Calculated properties

compound; case; theory; remark; electron-impact ionization rate coefficient (Maxwellian electrons, kT = 2 eV) [m³/s]; electron-impact ionization rate coefficient (Maxwellian electrons, kT = 3 eV) [m³/s]; electron-impact ionization rate coefficient (Maxwellian electrons, kT = 5 eV) [m³/s]; electron-impact ionization rate coefficient (Maxwellian electrons, kT = 10 eV) [m³/s]
gaseous RhH(OAc)2; name: bis(acetato)hydridorhodium; binary-encounter-Bethe (BEB) theory on Hartree-Fock orbitals with an ωB97M-V threshold; "not checked against measurements; Hartree-Fock's electronic state may differ from DFT's"; 2.1e-16; 2e-15; 1.6e-14; 1e-13
gaseous InBr3; name: indium tribromide; binary-encounter-Bethe (BEB) theory on Hartree-Fock orbitals with an ωB97M-V threshold; not checked against measurements; 4.2e-16; 3.7e-15; 2.4e-14; 1.2e-13
gaseous HfH2F2; name: difluorodihydridohafnium; binary-encounter-Bethe (BEB) theory on Hartree-Fock orbitals with an ωB97M-V threshold; "not checked against measurements; Hartree-Fock's electronic state may differ from DFT's"; 8.5e-17; 8.5e-16; 6.5e-15; 3.8e-14
gaseous Ru(EtCp)(dmpd); name: (2,4-dimethylpentadienyl)(ethylcyclopentadienyl)ruthenium (DER); binary-encounter-Bethe (BEB) theory on Hartree-Fock orbitals with an ωB97M-V threshold; "not checked against measurements; Hartree-Fock's electronic state may differ from DFT's"; 1.8e-15; 1.1e-14; 5.7e-14; 2.7e-13
gaseous MePO3H2; name: methylphosphonic acid; binary-encounter-Bethe (BEB) theory on Hartree-Fock orbitals with an ωB97M-V threshold; not checked against measurements; 7.8e-17; 8.8e-16; 7.7e-15; 5.1e-14
gaseous WOCl4(C2H4); name: tetrachloro(ethylene)oxotungsten; binary-encounter-Bethe (BEB) theory on Hartree-Fock orbitals with an ωB97M-V threshold; "not checked against measurements; Hartree-Fock's electronic state may differ from DFT's"; 2.6e-16; 2.8e-15; 2.2e-14; 1.3e-13
gaseous HfOI2; name: diiodooxohafnium; binary-encounter-Bethe (BEB) theory on Hartree-Fock orbitals with an ωB97M-V threshold; "not checked against measurements; Hartree-Fock's electronic state may differ from DFT's"; 5.4e-16; 4.4e-15; 2.7e-14; 1.2e-13
gaseous MoOClI; name: chloroiodooxomolybdenum; binary-encounter-Bethe (BEB) theory on Hartree-Fock orbitals with an ωB97M-V threshold; "not checked against measurements; its ionization threshold is unsure; Hartree-Fock's electronic state may differ from DFT's"; 3.8e-16; 3.1e-15; 2e-14; 9.7e-14